Computed values

- AB-type thermal ALD cycle (A = RuCl4, B = SiH2Cl2) for RuSi on the Ru/Si termination of CsCl-type RuSi(110), doses: 10 Pa for 2 s then 100 Pa for 10 s, with 5 s purges: a mean-field microkinetic model on rev-vdW-DF2 (worse than guessing on published processes) (remark: this model missed its lab check; growth from the precursor alone may be false; some by-products' volatility is assumed; self-limited growth, off the film's composition; the amount may depend on the film's assumed reach) net Ru growth per cycle (300 °C) 11 atoms/nm², net Si growth per cycle (300 °C) 16 atoms/nm²
- elementary step SiH2OH* + * → SiHOH* + H* on tetragonal WSi2(112) with Si termination: rev-vdW-DF2 Si-H distance in the transition state (breaking bond) 1.73 Å, magnitude of the transition state's imaginary frequency (rigid slab) 169 cm-1, net Bader charge on the adsorbate in the transition state -0.19 e, zero-point correction to the forward barrier -0.08 eV
- gas-phase reaction e + InCl3(AsH3) → InCl2(AsH3) + Cl⁺ + 2e: r2SCAN-D4//ωB97X-D3(BJ) (remark: not checked against measurements) thermochemical threshold energy at 0 K 16.84 eV
- aqueous cleavage of the Si-N bond of Si(NH2)3-NHSiH3 (a cluster model of silicon nitride) by H2O2 (keeping its O-O bond), 3 further explicit waters, etchant at 1 mol/L, associative path: ωB97M-V/C-PCM//B3LYP-D4 (remark: this method missed its lab check; ωB97M-V's Si-N barriers are far below those from measured etch rates) Gibbs energy barrier at 25 °C (largest rise from the reactants or any minimum reached first) 62.3 kJ/mol, log10 of the Eyring rate per bond in s⁻¹ (25 °C, 1 mol/L of etchant) 1.9
- gaseous InCl2(OSiMe3)⁻, doublet, anion of: dichloro(trimethylsiloxo)indium: ωB97X-D3(BJ) In-Cl distance (center to ligand) 2.444 Å, In-O distance 2.042 Å, Cl-In-Cl angle 108 degrees, smallest Cl-In-O angle 105 degrees, largest Cl-In-O angle 106 degrees
- S diffusion into the Si-terminated (112) surface of tetragonal MoSi2, 1.2 S atoms/nm², from its most stable site on the surface to that up to 2.15 Å deep: RPBE on rescaled rev-vdW-DF2 geometries (remark: not checked against measurements; the saddle leads to a state with a displaced host atom) overall barrier (without zero-point energy) 5.38 eV
- aluminum diffusion along the Σ11 (113)[1-10] symmetric tilt grain boundary in face-centered cubic copper: RPBE (remark: the same calculation in r2SCAN missed its lab check) activation energy including any defect formation (along [1-10]) 1.12 eV, activation energy including any defect formation (along [33-2]) 1.53 eV, activation energy in the easiest direction minus the bulk's -0.51 eV, activation energy in the easiest direction minus the bulk's, plus the segregation energy -0.57 eV
- monoclinic hafnium oxide, Y(Hf), charge +1, spin 1, about C1 symmetry, nucleus: O with 2 Hf at 2.04 to 2.25 Å and 1 Y at 2.27 Å, 2.81 Å from the atom with the most spin: PBEsol on HSE06 geometries (remark: a lower, rearranged state exists) isotropic ¹⁷O hyperfine coupling a -17.4 MHz, axial ¹⁷O hyperfine coupling b (A∥ = a + 2b) -26.8 MHz, quadrupole coupling eQVzz/h of ¹⁷O -5.66 MHz, net spin on the atom (in its Voronoi cell) 0.440 electrons
- a-InGaZnO4 (cooling rate 270 K/ps), O atom (bonded to 2 In, 1 Ga and 1 Zn; 3.93 Å from the defect) at interstitial H (charge -1; as H on metal; nearest metals In at 1.7 Å, Zn at 3.0 Å, Ga at 3.2 Å, Zn at 3.4 Å and Zn at 3.5 Å): HSE06 on r2SCAN geometries (remark: such values missed their lab check; a learned potential made the glass; usually not the lowest form at this charge) quadrupole coupling C_Q of ¹⁷O 1.71 MHz
- 4H-silicon carbide, C(Si)-Ti(Si) pair, 4H polytype, charge 0, C1 symmetry, local vibrational mode: the 5th highest of 5 found about its light atoms, mostly of atoms other than the defect's C, in a phonon gap: r2SCAN (remark: the defect has a further local mode, which wasn't calculated) share of the mode's kinetic energy (on a C 1.70 Å from the defect's C) 0.46, share of the mode's kinetic energy (on a C 1.69 Å from the defect's C) 0.16, share of the mode's kinetic energy (on the defect's C) 0.10
- rock salt AlN with Ca on 8.33% of the cation sites and Hf on 8.33% of the cation sites, stress-free, one quasi-random Al40Ca4Hf4N48 cell: LDA (remark: the same calculation in r2SCAN+rVV10 missed its lab check) energy relative to the wurtzite phase 167.1 meV per formula unit
- silicon (111), monolayer chlorine-terminated (one Cl per top Si atom), after 5.2 Cl per nm² are replaced by fluorine, 1.15 nm² cell: r2SCAN+rVV10 (remark: this method missed its lab check on level shifts) highest occupied level of the slab's upper half (relative to vacuum) -6.37 eV, lowest unoccupied level of the slab's upper half (relative to vacuum) -5.19 eV
- HCHO* → HCO* + H* on Ru(10-11): r2SCAN+rVV10//rev-vdW-DF2 (remark: the same calculation in rev-vdW-DF2 missed its lab check) activation barrier from the adsorbed reactant 0.11 eV, energy of the transition state relative to the gas-phase reactant -2.13 eV
- initially bare bixbyite In2O3(111), after replacing 1.7 O per nm² by S, 1.78 nm² cell: r2SCAN+rVV10 number of broken back bonds in the cell 0.0
- extra Ba atom in organosilicate glass (SiCOH), CH2 bridge fraction 25%, charge +2, mean over cells: r2SCAN (remark: the glass is a bond-switching model) Bader charge of Ba (at the transition state of migration) 1.70 e, net spin moment (at the transition state of migration) 0 μB, distance from Ba to its nearest atom (at the transition state of migration) 2.57 Å, strain energy of the glass (at the transition state of migration) 1.49 eV
- LaCuSb2 in P4/nmm, r2SCAN structure: r2SCAN with spin–orbit coupling (remark: without dispersion, so weakly bound layers or chains may lie too far apart) mean Fermi velocity 9.43 ×10⁵ m/s